- TaAu5 [C2/m, monoclinic], (001) plane strained biaxially by +3%: r2SCAN+D3(BJ)-ATM cell volume per atom 18 Å³ per atom
- ordered Sc0.5In0.5N [R3m, rhombohedral]: PET-MAD-S 1.6+D3(BJ) (machine-learned potential) bulk modulus K 139 GPa
- KAu2PSe4 [I222, orthorhombic], 1.5 GPa: DFT-HSE06 (remark: without LO-TO splitting) highest phonon wavenumber at q = 0 (without LO–TO splitting) 445 1/cm
- Ag5InF8 [C2/m, monoclinic]: DFT-r2SCAN shear modulus (VRH average) 7.24 GPa, VRH-averaged elastic modulus E 20.65 GPa, Hill-averaged Poisson ratio 0.426, v_L (polycrystal) 3.033 km s⁻¹, aggregate shear-wave velocity V_S 1.089 km s⁻¹
- Sn2Ge2RuP4 [P1, triclinic]: DFT-PBEsol heat of formation -0.2 eV atom⁻¹
- Pd3Zn [Pmmm, orthorhombic], at the lattice parameters of Rh3Zn: DFT-PBEsol mean Fermi speed 3.452 10⁵ m/s, intraband plasma frequency ω_p (isotropic average) 5.702 eV, orientation-averaged ρλ product 8.564 10⁻¹⁶ Ω m²
- CsH2N [P2_1/m, monoclinic]: r2SCAN+D4 static k value 15
- YPtGe [P63mc]: LDA (VWN) theoretical VBM–CBM gap 0.0 eV